TaW$_{3}$C$_{2}$N$_{2}$ in Pmm2, ε$_{biax}$ = +1% in the (001) plane
functional: PBEsol
calculated band gap: 0.0 eV